Simulation summary

r²SCAN predicts that Sr8Cu3In4N5 (Immm) has an Im ε_inter at ħω = 3 eV of 13 and an Im ε_inter at ħω = 5 eV of 3.7.

r²SCAN predicts that V₅MoRu₂ (I4/mmm, no. 139) has an Im ε_inter at ħω = 0.5 eV of 63, an Im ε_inter at ħω = 0.75 eV of 81, an Im ε_inter at ħω = 1 eV of 53, an Im ε_inter at ħω = 1.25 eV of 42, an Im ε_inter at ħω = 1.5 eV of 42 and an Im ε_inter at ħω = 2 eV of 35.

r²SCAN predicts that NdRh₂P₂ (P4/nmm, no. 129) has an Im ε_inter at ħω = 3 eV of 14 and an Im ε_inter at ħω = 5 eV of 8.5.

r²SCAN predicts that Ce4PaO10 (I4/mmm) has an Im ε_inter at ħω = 3 eV of 4.3 and an Im ε_inter at ħω = 5 eV of 3.7.

r²SCAN predicts that Hf₅Ga₃S (P6₃/mcm, no. 193) has an Im ε_inter at ħω = 0.5 eV of 52, an Im ε_inter at ħω = 0.75 eV of 38, an Im ε_inter at ħω = 1 eV of 22, an Im ε_inter at ħω = 1.25 eV of 20, an Im ε_inter at ħω = 1.5 eV of 21 and an Im ε_inter at ħω = 2 eV of 20.

r²SCAN gives Ir₂ZnIn (Fm3̄m, no. 225) an Im ε_inter at ħω = 0.5 eV of 20, an Im ε_inter at ħω = 0.75 eV of 14, an Im ε_inter at ħω = 1 eV of 11, an Im ε_inter at ħω = 1.25 eV of 11, an Im ε_inter at ħω = 1.5 eV of 14 and an Im ε_inter at ħω = 2 eV of 15.

r²SCAN gives Ca₂Ir (I4/mcm, no. 140) an Im ε_inter at ħω = 0.5 eV of 18, an Im ε_inter at ħω = 0.75 eV of 17, an Im ε_inter at ħω = 1 eV of 19, an Im ε_inter at ħω = 1.25 eV of 22, an Im ε_inter at ħω = 1.5 eV of 11 and an Im ε_inter at ħω = 2 eV of 11.

r²SCAN predicts that Sc₃RhPt₃ (R3̄, no. 148) has an Im ε_inter at ħω = 3 eV of 13 and an Im ε_inter at ħω = 5 eV of 12.

r2SCAN+rVV10 gives NiZr2Te4 (Cm) an Im ε_inter at ħω = 0.5 eV of 14, an Im ε_inter at ħω = 0.75 eV of 23, an Im ε_inter at ħω = 1 eV of 25, an Im ε_inter at ħω = 1.25 eV of 21, an Im ε_inter at ħω = 1.5 eV of 16 and an Im ε_inter at ħω = 2 eV of 12.

r2SCAN+rVV10 gives Y₆Ir₂AuTe₃ (C2/m, no. 12) an Im ε_inter at ħω = 3 eV of 12 and an Im ε_inter at ħω = 5 eV of 10.

r²SCAN gives Ti5Sb3P (P63/mcm) an Im ε_inter at ħω = 3 eV of 13 and an Im ε_inter at ħω = 5 eV of 11.

r²SCAN gives YSc₂AuN (P4/mmm, no. 123) an Im ε_inter at ħω = 3 eV of 8.7 and an Im ε_inter at ħω = 5 eV of 7.1.

r²SCAN predicts that TaPd₅Zn (P4/mmm, no. 123) has an Im ε_inter at ħω = 3 eV of 28 and an Im ε_inter at ħω = 5 eV of 6.9.

r²SCAN gives Au₅Al₂Bi (Immm, no. 71) an Im ε_inter at ħω = 3 eV of 10 and an Im ε_inter at ħω = 5 eV of 4.6.

r²SCAN predicts that PdPtZn₆ (P4/mmm, no. 123) has an Im ε_inter at ħω = 3 eV of 8.9 and an Im ε_inter at ħω = 5 eV of 7.0.

r²SCAN gives Pd₃Ag₂Au₄ (C2/m, no. 12) an Im ε_inter at ħω = 3 eV of 10 and an Im ε_inter at ħω = 5 eV of 4.7.

r²SCAN gives Sc2InIrO8 (Cmmm) an Im ε_inter at ħω = 0.5 eV of 6.8, an Im ε_inter at ħω = 0.75 eV of 6.5, an Im ε_inter at ħω = 1 eV of 5.0, an Im ε_inter at ħω = 1.25 eV of 7.4, an Im ε_inter at ħω = 1.5 eV of 12 and an Im ε_inter at ħω = 2 eV of 9.7.

r²SCAN gives Ca₂Mg₆In₃ (P6̄2m, no. 189) an Im ε_inter at ħω = 0.5 eV of 98, an Im ε_inter at ħω = 0.75 eV of 67, an Im ε_inter at ħω = 1 eV of 40, an Im ε_inter at ħω = 1.25 eV of 31, an Im ε_inter at ħω = 1.5 eV of 25 and an Im ε_inter at ħω = 2 eV of 15.

r²SCAN gives Ba₂MgPd₄Ge₃ (P4̄m2, no. 115) an Im ε_inter at ħω = 3 eV of 7.4 and an Im ε_inter at ħω = 5 eV of 5.7.

r²SCAN gives RuPtCuSi (F4̄3m, no. 216) an Im ε_inter at ħω = 0.5 eV of 15, an Im ε_inter at ħω = 0.75 eV of 19, an Im ε_inter at ħω = 1 eV of 19, an Im ε_inter at ħω = 1.25 eV of 25, an Im ε_inter at ħω = 1.5 eV of 27 and an Im ε_inter at ħω = 2 eV of 17.

r²SCAN gives ordered Mg₀.₅Zn₀.₅Pd (P4/mmm, no. 123) an Im ε_inter at ħω = 3 eV of 7.8 and an Im ε_inter at ħω = 5 eV of 5.7.

r²SCAN predicts that YRh₂Cu₃ (P6/mmm, no. 191) has an Im ε_inter at ħω = 0.5 eV of 93, an Im ε_inter at ħω = 0.75 eV of 54, an Im ε_inter at ħω = 1 eV of 33, an Im ε_inter at ħω = 1.25 eV of 28, an Im ε_inter at ħω = 1.5 eV of 28 and an Im ε_inter at ħω = 2 eV of 20.

r²SCAN predicts that Y₂Cu₃AlGe₄ (P4̄m2, no. 115) has an Im ε_inter at ħω = 3 eV of 18 and an Im ε_inter at ħω = 5 eV of 9.0.

r²SCAN gives CaCu₄Ga (Cmmm, no. 65) an Im ε_inter at ħω = 3 eV of 6.1 and an Im ε_inter at ħω = 5 eV of 5.4.